Within LDA, RuIr3 (Pmmm) (remark: doubtful: it includes the strain energy of another functional's geometry) is found to have an energy relative to the I4/mmm structure of 7.24 meV/atom.
RaSnF6 (R-3) was studied in vdW-DF-cx, where its formation energy equals -3.1 eV/atom.
Within SevenNet-0 (machine-learned potential), Mg2WO5 (Cmcm) is found to have a volume of 13 Å³/atom.
ZnTiN2 (zinc titanium nitride) (I-42d) was studied in PBEsol, where its bulk modulus equals 171 GPa.
Within optPBE-vdW, Ga3AlP2Sb2 (Pmm2) is found to have a volume of 25 Å³/atom.
Within HSE06, Zn3Al (I4/mmm) is found to have a volume of 16 Å³/atom.
VNi6In (P4/mmm) was studied in SCAN, where its density of states within about 0.2 eV of the Fermi level equals 0.346 states/eV per atom.
SiSe2 (silicon(IV) selenide) (Ibam) (at p = 2 GPa) was studied in rVV10, where its lowest optical phonon at the zone centre (negative if imaginary) equals 72.30 cm⁻¹.
Within r²SCAN, TiMoC (Cm) is found to have an electron-phonon coupling constant λ of 0.351 and an electrons' mean free path at 300 K of 3.792 nm.
Within PBEsol, Zn4TeS3 (P63mc) is found to have an elastic constant C33 of 134.4 GPa, an elastic constant C44 of 25.60 GPa, a highest zone-centre vibration of the computed cell of 317.3 cm⁻¹, an energy of mixing from ZnS and ZnTe in the P63mc structure of 35.21 meV/atom, a Poisson's ratio (Hill average) of 0.309 and a longitudinal speed of sound in a polycrystal of 4.795 km/s.
Within r²SCAN50, CsK3Au2Sb2 (Pm) (lattice parameters set to CsK3Au2As2 values) is found to have a calculated band gap of 3.4 eV.
Within r²SCAN, RbScTe2 (P63/mmc) is found to have a lowest optical phonon at the zone centre (negative if imaginary) of 31.86 cm⁻¹, a mean electronic relative permittivity of 6.886 and a long-wavelength refractive index (mean over directions) of 2.624.